Calculated properties

r2SCAN+rVV10 run on Re(0001) bearing 1.0 terrace F per nm², etch step *ReO3 + *F → ReO3F(g) (the Re is an adatom, and takes F from the terrace), surface unit cell of 1.05 nm² finished: Re-F separation at the saddle point (bond formed in the reaction) = 2.33 Å, Re-F interatomic distance at the saddle point, shorter of two bonds the reaction breaks = 2.84 Å, r‡(Re-F), longer of two cleaved bonds = 3.41 Å, lower bound on the magnitude of the transition-state imaginary frequency = 105 1/cm
a mean-field microkinetic model on r2SCAN+rVV10//rev-vdW-DF2 (worse than guessing on published processes) run on thermal ALD of CoAl on Al/Co-terminated CoAl(110) from Co(acac)2, then Al(CH3CH(CH2)CH3)3, doses: 10 Pa for 2 s then 100 Pa for 10 s, with 5 s purges, acac: acetylacetonate (remark: this model missed its lab check; the model has no sink for the precursor's carbon, so any that stays limits growth; the precursor may be bound too weakly, as this method favours another spin; the slab's lower magnetic state isn't used; no growth of CoAl, with solid Al2O3 favoured; that may be false, as this functional puts deposition too far uphill; not yet steady) finished: net Al atom uptake per ALD cycle at 200 °C = 0.048 atoms/nm², net Co atom uptake per ALD cycle at 200 °C = 0.00 atoms/nm², net Al atom uptake per ALD cycle at 400 °C = 0.00 atoms/nm², net Co atom uptake per ALD cycle at 400 °C = 0.00 atoms/nm²
r2SCAN on r2SCAN+rVV10 geometries run on hydroxyl-covered monoclinic HfO₂(-111) with OH densities of 2.3 nm⁻² (terminal) and 2.3 nm⁻² (bridging), surface Hf atom (bonded to 6 O, and to F of the adsorbate; 2.0 Å below the adsorbate-free surface's top heavy atom) beside reacted HF (split into F (on Hf) and H (on O)), coverage = 0.76/nm2 (remark: other products may be lower) finished: atoms-in-molecules (AIM) charge on Hf in the ground state = 2.67 e, q_Bader(Hf) with the core hole (hole charge included) = 2.83 e
transition-state theory on r2SCAN+rVV10 run on bare Cu(111), dichlorobis(cyclopentadienyl)hafnium adsorbed on a full inhibitor layer of aniline (bound by aniline → C6H6N* + ½ H2; 5.4 per nm²), less one molecule per cell,, 1.48 nm² cell (remark: not checked against measurements; with estimated vibrations) finished: Arrhenius activation energy of molecular desorption at 250 °C = 0.54 eV, log10 of the prefactor of molecular desorption in s⁻¹ at 250 °C = 17.6, log10 of the molecular desorption rate constant in s⁻¹ at 150 °C = 11.2, log10 of the molecular desorption rate constant in s⁻¹ at 250 °C = 12.4
transition-state theory on r2SCAN+rVV10 with RPBE's prefactor run on Ni/Ni(111), single adatom at a B-type step (remark: this method missed its lab check on barriers; the prefactor is assumed, and may be tenfold off) finished: single-path rate of adatom descent at the step via atomic exchange at 25 °C = 7.4e+06 s⁻¹, single-path rate of adatom descent at the step via atomic exchange at 100 °C = 9.4e+07 s⁻¹, single-path rate of adatom descent at the step via atomic exchange at 250 °C = 1.7e+09 s⁻¹, single-path rate of adatom descent at the step via atomic exchange at 400 °C = 8.4e+09 s⁻¹
PBEsol (partly with r2SCAN force constants) + T-matrix run on 4H-SiC in P63mc, Mo on Si's site, 4H polytype, quasi-cubic (k) Si site, neutral, 2 unpaired electrons (remark: not checked against measurements; leaves out scattering by the defect's spin or reorientation; from a small supercell, whose images affect the defect strongly) finished: resonance frequency for phonon scattering = 3.2 THz
r2SCAN+rVV10//rev-vdW-DF2 run on the reaction SiF3I* → SiF2I* + F* on Si-terminated MnP-type RhSi(011) (axes b < a < c) (remark: not checked against measurements) finished: Δ_rE for separately adsorbed species = -1.36 eV
ωB97M-V//PBE0-D3(BJ) run on the gas-phase reaction Zr(MeCp)2Me(OMe) + HF → Zr(MeCp)2F(OMe) + CH4 (remark: not checked against measurements) finished: heat of reaction at 298 K (ΔH, negative if exothermic) = -208.9 kJ/mol, Gibbs free energy change of the reaction at 298 K and 1 bar = -209 kJ/mol, Gibbs free energy change of the reaction at 500 K and 1 bar = -209 kJ/mol, Gibbs free energy change of the reaction at 700 K and 1 bar = -207 kJ/mol
rev-vdW-DF2//r2SCAN+rVV10 run on bare TiN(100) surface, etch step *NH2 + *NH → *N + NH3(g) (NH3 forming from NH2 and a neighbouring NH; once the site has reacted with 3 HCl), surface unit cell of 1.16 nm² (remark: not checked against measurements; the initial surface has a lower form; the initial surface may have a lower form) finished: energy of reaction with the products at infinite separation = -0.40 eV
PBEsol run on Cl-for-Si substitution at the CSL interface of tetragonal WSi₂(110) and WC-type TaN(0001) (Ta-terminated), A = 0.71 nm² per solute, coincidence lattice of 4:9 surface meshes, azimuthal rotation 0.2°, TaN strained by 3.1% and 2.3% (remark: the same calculation in r2SCAN missed its lab check; an idealized interface, with no sites tried inside the TaN; the conductor would break within itself first) finished: Rice-Wang change in work of separation per solute atom, solute on the TaN fracture surface (negative if embrittling) = -4.52 eV
RPBE//r2SCAN+rVV10 run on clean Al(110) surface after uptake of 13.3 I atoms/nm², removal of one surface atom as Al(g), surface unit cell of 0.90 nm² (remark: not checked against measurements; a rebuilt layer, which a real surface needn't reach; an upper bound) finished: lowest removal energy found among the sites, with any ligands supplied by the surface = 1.57 eV
r2SCAN+rVV10 run on Hf-for-Zr substitution at a (011)-plane 90° domain wall with head-to-tail polarization in the Pca2_1 phase of Hf₀.₅Zr₀.₅O₂, a twin that exchanges b and c, by the operation (a,c,b), cations ordered in planes that alternate along a, charge 0, defect at (0.5, 0.5, 0) of the non-polar parent's cell, one defect per 75 Å² of wall (remark: not checked against measurements) finished: domain-wall binding energy of the defect (positive = bound) = -0.004 eV, defect energy offset between the two domains, magnitude = 0.002 eV
CCSD(T)//ωB97X-D3(BJ) run on gaseous MoCl2Br3, name: tribromodichloromolybdenum (remark: not checked against measurements; a large triples correction) finished: IP_vert = 8.91 eV
PBEsol on r2SCAN+rVV10 geometries run on rutile-phase TiO₂ containing 1 Mg in place of Ti and 2 F in place of O per 16 formula units, most stable configuration found, fully relaxed, C2/m symmetry, ideal rutile axes, a ≤ b (remark: this method missed its lab check) finished: aa component of the electronic dielectric tensor = 6.61, ε_∞ (E ∥ b) = 6.61, cc component of the high-frequency dielectric tensor ε_∞ = 8.02
r2SCAN+rVV10 run on coherently strained Ni on Au(110), 1 ML (remark: includes a change of the substrate itself; a form with a torn or sheared substrate is lower) finished: WF = 4.22 eV, shortest distance between the first layer and substrate Au atoms = 2.51 Å, average Bader charge of the first-layer atoms = 0.40 e, magnitude of the Hirshfeld spin population N↑ − N↓ per atom in the top layer = 1.09 μB, first moment of the top layer's d-projected DOS relative to E_F = -1.80 eV
r²SCAN run on In-Ga-Zn oxide (amorphous, 3:2:1 metal atomic ratio), O atom (bonded to 3 In and 1 Zn; 3.59 Å from the defect) at interstitial H (charge +1; as a hydroxyl; nearest metals Zn at 2.4 Å, Ga at 2.5 Å, In at 2.6 Å, In at 2.9 Å and Ga at 3.0 Å) (remark: not checked against measurements; a learned potential made the glass; without the cell's charged background, about 0.2 eV higher per unit of positive charge; with the core hole its sign may differ) finished: O 1s binding energy shift in the initial-state approximation, relative to the O mean in the pristine film = 0.17 eV, O 1s binding energy shift in the initial-state approximation, relative to the same atom without the defect = 0.22 eV
r²SCAN run on In-Ga-Zn oxide (amorphous, 2:1:1 metal atomic ratio), Zn atom (bonded to 5 O at 1.96 to 2.42 Å), pristine, quenched model 4 (remark: such values missed their lab check; a learned potential made the glass) finished: ⁶⁷Zn quadrupolar coupling constant C_Q = 34.0 MHz, η_Q = 0.17
r2SCAN+rVV10 run on α-cristobalite SiO2(101) with 4.9 Si-H per nm², etch step (*O)3SiH + HF(g) + NH3(g) → (*O)3SiF + H2(g) + NH3(g) (HF replacing H, with NH3 as the proton's relay), 1.63 nm² supercell (remark: this method missed its lab check on barriers; a higher saddle may lie on the way; the saddle covers only a later part of the step) finished: forward barrier from the adsorbed state = 0.59 eV, transition-state energy relative to the separated reactants = -0.39 eV
r2SCAN+rVV10 run on bare RuAl(110) surface, surface Ru atom (bonded to 6 Al and 4 Ru, and to Ti of the adsorbate; 0.1 Å below the adsorbate-free surface's top heavy atom) beside intact adsorbed Ti(OMe)4, coverage = 1.00/nm2 finished: length of the shortest ruthenium–aluminum bond = 2.54 Å, d_max(Ru–Al) = 2.66 Å, shortest Ru-Ru bond distance = 2.79 Å, longest Ru–Ru bond = 3.10 Å, substrate–adsorbate bond distance d(Ru–Ti) = 2.37 Å
r2SCAN ΔSCF on r2SCAN+rVV10 geometries run on OH/H-terminated Si(100)-(2×1) (one of each per dimer, all OH on the same side of the dimer row), C atom (in a molecule with no bond to the surface; bonded to 3 H and C) of intact adsorbed acetic acid, coverage = 0.85/nm2 (remark: not checked against measurements; at best metastable, as a reacted form is lower) finished: C 1s binding energy shift relative to C bonded to 3 H and C in gas-phase AcOH = -1.38 eV, C 1s BE shift due to initial-state effects (ref. C bound to 3 H and C in AcOH vapour) = 0.00 eV, core-hole screening contribution to the C 1s binding energy shift with respect to C bound to 3 H and another C in gaseous AcOH = -1.38 eV
ωB97M-V//ωB97X-D3(BJ) run on gaseous AgS⁻, anion of: silver monosulfide finished: ground-state multiplicity = 1
RPBE run on BH₃ on H-covered Ru(0001) (θ_H = 1 ML, fcc hollows), molecular adsorption, coverage 0.99 nm⁻² (remark: not checked against measurements; a bond of the surface opens) finished: ΔE_ads relative to ½ B₂H₆(g) = -0.06 eV
r2SCAN + T-matrix and Boltzmann transport run on wurtzite AlN in P63mc, Br on N's site, charge +2, no free-carrier scattering, 1e20 defects/cm³, averaged over directions (remark: this method missed its lab check on dopants that give free carriers; the defect's scattering is probably a little low) finished: κ_L reduction at room temperature = 63 %, defect contribution to the thermal resistivity at room temperature = 5.0 m K/kW
LAK with a full core hole on r2SCAN geometries run on amorphous InGaZnO₄, O atom (of a hydroxyl; neighbours Ga at 2.11 Å (which has 5 O), Zn at 2.11 Å (6 O), In at 2.19 Å (5 O); H at 0.969 Å; 0.97 Å from the defect) at interstitial H (charge +1; as a hydroxyl; nearest metals Ga at 2.6 Å, In at 2.6 Å, Zn at 2.6 Å, Zn at 2.9 Å and Ga at 3.2 Å), spectrum broadened by 1 eV, photon energies calibrated using the experimental ZnO peak (remark: not checked against measurements; a learned potential made the glass; includes a lasting rearrangement of the glass) finished: O K-edge XAS peak cross-section (1st of 2 peaks) = 1.76 Mb, absolute height of the 2nd of 2 peaks in the oxygen K-edge absorption spectrum = 0.73 Mb